First-principles data

We ran PBEsol on HSE06 geometries on the W-vacancy pair (W<sub>In</sub>–V<sub>Ga</sub>) in InGaZnO<sub>4</sub> (indium gallium zinc oxide) (space group P2/m, monoclinic) (Ga and Zn ordered in rows, charge +1, spin 1/2, on the In site with 6 O at a mean 2.19 Å, about C1 symmetry, nucleus: In with 6 O at 2.14 to 2.21 Å, 4.85 Å from the atom with the most spin) (remark: not fully relaxed; the isotropic part lacks core polarization) and found that its indium-115 isotropic HFC constant is -3.66 MHz and its b(¹¹⁵In) (A∥ = a + 2b) is 0.14 MHz. When the reaction O-H* + MoO2Cl2 → O-MoO2Cl* + HCl at a full inhibitor layer of 1,2,4-triazole (bound by triazole + OH* → C2H2N3* + H2O; 3.4 per nm²), less one molecule per cell, on amorphous SiO2 with 4.1 OH per nm² (1.45 nm² cell, gas at 10 Pa) is calculated with transition-state theory on rev-vdW-DF2//r²SCAN+rVV10 (remark: not checked against measurements; one patch of a glass that a learned potential made; the slab has a lower form; with estimated vibrations), the log10 of the net rate per site in s⁻¹ at 250 °C, ignoring competing reactions is 0.0, the log10 of the net rate per site in s⁻¹ at 400 °C, ignoring competing reactions is -0.1 and the log10 of the net rate per site in s⁻¹ at 550 °C, ignoring competing reactions is -0.1. We ran PBEsol on r²SCAN+rVV10 geometries on a free-standing (110) film of 5 cation layers cut from polar orthorhombic (Pca21) HfO2 (polar axis c, bare) (remark: not checked against measurements) and found that its specific surface energy (mean of both faces) is 1.8 J m⁻², its energy measured from that of the bulk P21/c monoclinic structure is 879.0 meV per cation, its polymorph energy of the bulk from which the slab was cut, measured from the monoclinic (P21/c) bulk is 60.0 meV per cation and its magnitude of the vacuum potential step across the slab is 0.11 eV. When the dissociation of adsorbed RuOF into adsorbed RuF and O on N-precovered Ru(0001) (5.9 N atoms per nm²) (1.02 nm² cell) is calculated with r²SCAN+rVV10//rev-vdW-DF2 (remark: this method puts whole depositions too far uphill), the Δ<sub>r</sub>E for separately adsorbed species is -0.36 eV. When the dissociation of adsorbed CH<sub>2</sub>CO into adsorbed CH<sub>2</sub>C and O on Ir(211) is calculated with optB88-vdW//rev-vdW-DF2 (remark: the same calculation in rev-vdW-DF2 missed its lab check), the forward activation barrier from the adsorbed reactant is 0.63 eV and the transition-state level on the energy profile, with the gas-phase reactant as zero is -1.54 eV.